{"compound": "La2Au4Ga3Sn", "space_group": "P-4m2", "method": "r²SCAN", "EFG Vzz (La) [×10²¹ V/m²]": 5.13, "EFG asymmetry parameter η at the La site": 0.30, "absolute value of the nuclear quadrupole coupling constant of lanthanum [MHz]": 25.6, "highest ν_NQR(La) [MHz]": 5.43, "EFG Vzz (Sn) [×10²¹ V/m²]": -11.7, "EFG asymmetry parameter η at the Sn site": 0.00}
{"compound": "K2Na2CeS4", "space_group": "C2/m", "method": "r²SCAN+rVV10", "hole effective mass along the b axis [m_0]": 2.3, "hole effective mass at 5 degrees from the direction perpendicular to the ab plane [m_0]": 2.5, "m* of holes at 5° from the a-axis [m_0]": 24}
{"compound": "Ca3Rh4Ge13", "space_group": "Pm-3n", "method": "r²SCAN", "Ca 3d PDOS at EF (states/eV/Ca atom)": 0.22, "Rh 4d PDOS at EF (states/eV/Rh atom)": 0.26, "Ge 4s PDOS at EF (states/eV/Ge atom)": 0.061, "Ge 4p PDOS at EF (states/eV/Ge atom)": 0.37}
{"compound": "CaCu2Al2", "space_group": "I4/mmm", "method": "r²SCAN", "spectral width of the indefinite-permittivity range [eV]": 0.00, "average interband dielectric loss factor ε″ over the 800–2500 nm band": 28}
{"compound": "V2MoGe6", "space_group": "C222", "method": "r²SCAN", "absolute value of the nuclear quadrupole coupling constant of molybdenum [MHz]": 0.708, "highest ν_NQR(Mo) [MHz]": 0.198}
{"compound": "Hf6CoGe2", "space_group": "P-62m", "method": "r²SCAN", "total DOS at the Fermi energy calculated with SOC [per eV per atom]": 0.86}
{"compound": "BaLaCl5", "space_group": "C2/c", "method": "r²SCAN+rVV10 shifted to the HSE06 gap", "long-wavelength index of refraction": 1.84, "high-frequency dielectric constant": 3.38, "refractive index at a wavelength of 589 nm": 1.87, "long-wavelength birefringence": 0.041, "Δn(589 nm)": 0.044, "reciprocal dispersive power": 41}
{"compound": "Ag2ZrTeO6", "space_group": "R-3", "method": "r²SCAN", "Pugh's ratio B/G": 2.39, "longitudinal sound velocity [km/s]": 6.21, "transverse speed of sound [km/s]": 3.22, "average speed of sound [km/s]": 3.60, "Debye characteristic temperature [K]": 465, "minimum lattice thermal conductivity κ_min [W m⁻¹ K⁻¹]": 1.3}
{"compound": "Sr2Ag4Sn3Bi", "space_group": "P-4m2", "method": "r²SCAN", "spectral width of the indefinite-permittivity range [eV]": 0.00, "average interband dielectric loss factor ε″ over the 800–2500 nm band": 34}
{"compound": "Nb2Rh5Pt5", "space_group": "C2/m", "method": "r²SCAN", "N(EF) [per eV per atom]": 0.85}
{"compound": "CsAlP2SeS6", "space_group": "C2", "method": "r²SCAN+rVV10", "nearest-neighbour P–S distance [angstrom]": 2.02, "nearest-neighbour P–Se distance [angstrom]": 2.29, "nearest-neighbour Al–S distance [angstrom]": 2.42, "nearest-neighbour Cs–Se distance [angstrom]": 3.58}
{"compound": "Ca4Ag2Au5", "space_group": "P2/m", "method": "r²SCAN", "unscreened Drude plasma energy [eV]": 4.76, "lowest of the three principal unscreened plasma energies [eV]": 4.43, "lowest volume plasmon energy Ep [eV]": 8.43, "plasmonic figure of merit −ε′/ε″ at 633 nm": 0.68, "absorptance averaged over the solar spectrum in the opaque limit [%]": 36, "luminous transmittance T_lum for a 10 nm thin film [%]": 39}